Calculated properties

A (10-10)-oriented surface of YSeF (yttrium fluoroselenide) [P6$_3$/mmc] (slab thickness = 3.5 Å) was studied in HSE06, where its CBM depth below vacuum equals 3.21 eV.
Within PBEsol, Sr$_2$CdAs$_2$(100) [Cmc2$_1$] (slab thickness = 8.8 Å) is found to have a CBM depth below vacuum of 3.32 eV.